Simulation summary

Q: What does GGA-PBEsol give for a CaTiO3/CaHfO3 superlattice (perovskite structure, (111) orientation) (3 and 1 cation planes in turn, stress-free, space group P21/c, pseudocubic axes a ≤ b ≤ c) (remark: not checked against measurements)?
A: The cell length a is 3.839 Å, the lattice parameter b is 3.854 Å, the length of lattice vector c is 3.854 Å, the V/f.u. is 57.01 Å^3, the average inter-octahedral bond angle at the shared anions is 151.5 degrees and the max. cell-angle deviation from 90° is 1.3 degrees.

Q: What does LDA on r2SCAN+rVV10 geometries give for a shorted capacitor of tetragonal (P4mm) KNbO3 (001) between SrO-ended SrMoO3(001) electrodes (17 cation planes thick, ending in NbO2, cubic perovskite SrMoO3 strained to fit the film, started as one domain, polarity named as it started) (remark: the same calculation in HSE06 missed its lab check; the film split into two opposed domains, so its polarization and field are only means; sensitive to the k-mesh; carriers spilled into the film in r2SCAN+rVV10, so barriers and fields reflect a pinned band edge, not the interface; rough, as the potential in the film isn't linear)?
A: The electron injection barrier at the electrode from which the polarization points away is -0.41 eV, the φBn at the interface where P points from the film into the electrode is -0.42 eV, the Φp (P pointing away from the interface) is 1.91 eV and the hole Schottky barrier height with polarization pointing toward the interface is 1.92 eV.

Q: What does r²SCAN give for an O atom (bonded to 4 Ga; 3.72 Å from the defect) at interstitial H (charge +1; as a hydroxyl; nearest metals Ga at 2.4 Å, Ga at 2.4 Å, Ga at 2.4 Å, In at 2.8 Å and In at 2.9 Å) in a-In-Ga-O (cation ratio In:Ga = 2:1) (remark: not checked against measurements; a learned potential made the glass; without the cell's charged background, about 0.2 eV higher per unit of positive charge; with the core hole its sign may differ)?
A: The initial-state O 1s binding energy relative to the average for oxygen in the defect-free film is 0.38 eV and the O 1s BE shift (initial state only, same atom, defective minus pristine) is 0.01 eV.

Q: What does rev-vdW-DF2//r2SCAN+rVV10 give for the reaction NH3(g) → N(surface) + 3/2 H2(g) on N/CoSi2(111) (Si-Co-Si trilayer termination) at 3.6 N nm⁻², from the clean surface (1.10 nm² cell) (remark: not checked against measurements; a rebuilt layer, which a real surface needn't reach; this coverage is unstable against its neighbours, or a lower structure was missed)?
A: The mean reaction energy between zero coverage and this coverage is 0.54 eV.

Task: estimate the r2SCAN+rVV10 result for Si2H6 on pristine hexagonal wurtzite ZnO(10-10) (coverage 0.75 per nm², intact) (remark: at best metastable, as a reacted form is lower in r2SCAN+rVV10; some Bader basins are ill defined).
Answer: net Bader charge of the adsorbate 0.07 e

Task: estimate the ωB97M-V/C-PCM//B3LYP-D4 result for the aqueous cleavage of the Ge-N bond of GeF3-NH2 (a cluster model of the oxidised surface of a nitride of Ge) by HF (3 further explicit waters, etchant at 1 mol/L, an alternative to the lowest path found, associative path) (remark: this method missed its lab check).
Answer: overall free-energy barrier ΔG‡ (25 °C, largest climb from the reactants or any earlier minimum) 96.2 kJ mol⁻¹

Task: estimate the HSE06//r2SCAN+rVV10 result for a lone C ad-atom directly on InP(110), with no layer in between (remark: the same calculation in r2SCAN+rVV10 missed its lab check on barriers; the adatom is metastable, as it's lower once it enters or rearranges the surface; it may sink or react before it hops; the saddle lies beneath the surface).
Answer: activation energy for adatom hopping in the second easiest direction 1.517 eV

Task: estimate the r2SCAN+rVV10 result for the band of the rock of NH2 bonded to Si (4 modes per cell) at the reacting site before the step Ru(chd)(CO)3 → Ru(chd)(CO)2* + CO (chd = 1,3-cyclohexadiene) on β-Si3N4(0001) surface terminated with 6.0 NH2 and 6.0 NH per nm² (1.5 nm² cell) (remark: such values missed their lab check in r2SCAN+rVV10; less sure, as it couples to atoms that were held).
Answer: lowest harmonic frequency in the band 872 cm^-1, maximum harmonic wavenumber among the band's modes 908 cm^-1, harmonic frequency ω seen with the IR field perpendicular to the surface plane 894 cm^-1 and harmonic wavenumber for an electric field parallel to the surface 882 cm^-1

Task: estimate the HSE result for C occupying one Si site near the interface between (11-20)-oriented 4H-SiC and its SiO2 overlayer (2.3 Å into the 4H-SiC from interface 1, at a site bonded to 4 C) (remark: one site in one model; one charge is only metastable; this method missed its lab check).
Answer: defect level (+1/0) above EV of 4H-SiC -0.34 eV, ε(+1/0) relative to the conduction band minimum of 4H-SiC, measured downward 3.47 eV, defect level (+1/0) above EV of a-SiO2 2.06 eV and separation between the amorphous SiO2 conduction-band edge and the +1/0 trap level, EC − Et 5.41 eV

Task: estimate the LAK on r2SCAN geometries result for an In atom (bonded to 5 O and 1 H; to 6 O without the defect; 2.29 Å from the defect) at interstitial H (charge -1; as H on metal; nearest metals In at 1.8 Å, In at 2.3 Å, In at 2.7 Å, In at 3.0 Å and Ga at 3.2 Å) in amorphous multicomponent oxide with In, Ga and Zn cations in a mole ratio of 3:1:1 (remark: such values missed their lab check, which had only other elements; a learned potential made the glass; usually not the lowest form at this charge).
Answer: quadrupole coupling constant C_Q of ¹¹⁵In 264 MHz

Q: What does ωB97X-D3(BJ) give for the transition state of the gas-phase ligand exchange Co(CH2CHCH2)(CO)3 + TiCl4 → CoCl(CO)3 + Ti(CH2CHCH2)Cl3 (singlet path, step 2 of 2)?
A: The distance between the Ti and C atoms that become bonded in the reaction is 2.08 Å and the MBO of the Ti–C bond that forms in the reaction is 1.26.

Task: estimate the r2SCAN+rVV10 result for Hf0.5Zr0.5O2 in the polar orthorhombic (Pca2₁) phase with anion-site C (1.56%) and compensating vacancies on 1.56% of the O sites (stress-free, one quasi-random Hf16Zr16CO62 cell, uniform polarization reversal through the tetragonal structure) (remark: not checked against measurements).
Answer: ferroelectric switching energy barrier 34.8 meV per formula unit, relative energy of the reversed state (initial state = 0, dopants not redistributed) -0.4 meV per formula unit and spontaneous polarisation along c, taken as half the switched charge 47.0 μC/cm²

Task: estimate the ωB97M-V//r2SCAN+rVV10 result for the reaction H2(g) + Cl* → H* + HCl(g) (exchange with a surface group; the molecule's H atom bonds to the surface group's Cl atom, and the rest of the molecule stays on the surface) at a surface In atom on otherwise adsorbate-free InSb(110) surface (a neighbouring Sb bears H, 1.80 nm² cell) (remark: not checked against measurements).
Answer: transition-state energy relative to the adsorbed state 0.93 eV, transition-state energy relative to the separated reactants 0.81 eV, reverse activation energy from the adsorbed products 0.03 eV and overall kinetic barrier for reaction and desorption (largest cumulative climb between any state and a later one) 1.35 eV

Q: What does DD-PBE0 on HSE06 geometries give for Si-site Hf adjacent to O-site N in alpha-quartz SiO2 (charge +1, spin 1, about C1 symmetry, nucleus: Hf with 5 O at 1.88 to 2.86 Å and 1 N at 2.33 Å, part of the defect, 2.33 Å from the atom with the most spin) (remark: the isotropic part lacks core polarization)?
A: The ¹⁷⁷Hf isotropic hyperfine parameter a_iso is -22.7 MHz and the axial part (A∥ − A_iso)/2 of the ¹⁷⁷Hf hyperfine tensor is -0.50 MHz.

Task: estimate the ωB97X-D3(BJ) result for the product complex of the gas-phase ligand exchange Co(tmeda)Cl2 + Al(C2H5)3 → Co(tmeda)(C2H5)Cl + Al(C2H5)2Cl (quartet; tmeda: tetramethylethylenediamine).
Answer: length of the Co–Cl bond that is cleaved in the reaction 3.04 Å, Co–Cl Mayer BO (bond cleaved in the reaction) 0.13, length of the Al–C bond that is cleaved in the reaction 4.15 Å, Al–C Mayer BO (bond cleaved in the reaction) 0.00, distance between the Co and C atoms that become bonded in the reaction 1.99 Å and MBO of the Co–C bond that forms in the reaction 0.98

Q: What does a mean-field microkinetic model on r2SCAN+rVV10//rev-vdW-DF2 (worse than guessing on published processes) give for thermal ALD of ZrAl3 on Al-terminated D023-ZrAl3(110) from ZrCl4, then Al(CH3CH(CH2)CH3)3 (doses: 10 Pa for 2 s then 100 Pa for 10 s, with 5 s purges) (remark: this model missed its lab check; the cycles deposit an excess of the co-reactant's metal, off the film's composition; the co-reactant alone keeps depositing its own metal)?
A: The net areal density of Al atoms added per cycle at 200 °C is 8800 atoms/nm², the net areal density of Zr atoms added per cycle at 200 °C is 0.86 atoms/nm², the net areal density of Al atoms added per cycle at 300 °C is 1.1e+06 atoms/nm² and the net areal density of Zr atoms added per cycle at 300 °C is 3.6 atoms/nm².

Task: estimate the r²SCAN result for Mg-doped Σ3 (111)[1-10] symmetric tilt grain boundary in bcc W (one solute atom per 0.70 nm²) (remark: not checked against measurements).
Answer: E_seg^FS (substitutional site in bulk W → most stable site on either fracture surface, negative = bound) -2.35 eV

Task: estimate the HSE result for C-site S adjacent to an interstitial F atom in 4H-SiC (space group P6_3mc) (4H polytype, charge 0, spin 1/2, on the hexagonal site of C, about Cs symmetry, nucleus: Si with 4 C at 1.88 to 1.92 Å, 5.79 Å from the atom with the most spin) (remark: probably depends on the cell's size).
Answer: spin density integrated over the atom's Voronoi cell 0.009 electrons, integrated s spin density inside the atomic PAW sphere 0.003 electrons, l = 1 component of the spin population in the atom's PAW sphere 0.002 electrons and d contribution to the site's PAW-sphere spin magnetisation 0.001 electrons

Q: What does binary-encounter-Bethe (BEB) theory on Hartree-Fock orbitals with an ωB97M-V threshold give for gaseous PMe2(NiPr2) (name: (diisopropylamino)dimethylphosphine) (remark: not checked against measurements)?
A: The electron-impact total ionization cross section (TICS) at 8 eV is 0.0406 Å², the electron-impact total ionization cross section (TICS) at 10 eV is 0.711 Å², the electron-impact total ionization cross section (TICS) at 12 eV is 1.52 Å², the electron-impact total ionization cross section (TICS) at 15 eV is 3.55 Å², the electron-impact total ionization cross section (TICS) at 20 eV is 9.53 Å² and the electron-impact total ionization cross section (TICS) at 30 eV is 18.5 Å².

Q: What does r2SCAN ΔSCF on HSE06 geometries give for an As atom (bonded to 1 O at 2.00 Å, 1 Ga at 2.51 Å and 1 In at 2.70 Å; bonded to the added O; 1.1 Å into the In0.5Ga0.5As from the interface) at an As dangling bond (backed by one Al, one Ga and one In) with added OH (charge 0; 0.6 Å into the In0.5Ga0.5As from the interface) in a stack of Al2O3/As-terminated In0.5Ga0.5As(001) (remark: atoms' shifts narrowly missed their lab check; one small model of the interface; the alloy is an ordered stand-in)?
A: The As 3d binding energy minus its average over interior sites of the In0.5Ga0.5As without the defect is 1.03 eV.

Q: What does r2SCAN-D4//ωB97X-D3(BJ) give for the protonolysis reaction Sn(NH2)Cl3(g) + NH3(g) → Sn(NH2)2Cl2(g) + HCl(g)?
A: The ΔrH(298 K) is 69.7 kJ mol⁻¹.

Q: What does transition-state theory on rev-vdW-DF2//r2SCAN+rVV10 give for the etch step *OH + *OH → *O + H2O(g) (H2O forming from OH and a neighbouring OH; once the site has reacted with 2 HF) on bare monoclinic ZrO2(001) (1.07 nm² cell) (remark: not checked against measurements; the initial surface may have a lower form; the products lie above the transition state; the surface is metastable, as it has a lower form)?
A: The log₁₀ k at 25 °C (barrier crossing, k in s⁻¹) is -3.1, the log₁₀ k at 250 °C (barrier crossing, k in s⁻¹) is 3.9 and the log₁₀ k at 600 °C (barrier crossing, k in s⁻¹) is 7.6.

Task: estimate the RPBE ΔSCF on r2SCAN+rVV10 geometries result for a C atom (in C2H5; bonded to 3 H and C; one of 2 alike) of the adsorbed product of the step ZnEt* → Zn* + Et* (earlier: ZnEt2 dissociates at its bond to Et) on pristine Cu(111) (coverage 1.14 per nm²) (remark: its lab check passed, but had no case like this; the product may have lower forms).
Answer: C 1s binding energy (referenced to the Fermi level, calibrated to one measured line) 284.44 eV

Q: What does HSE06 on r2SCAN+rVV10 geometries give for monoclinic (P21/c) HfO2 with Sc on 6.25% of the cation sites and W on 3.12% of the cation sites (stress-free, one quasi-random Hf29Sc2WO64 cell) (remark: not checked against measurements)?
A: The computed E_gap (counting any defect levels) is 3.80 eV.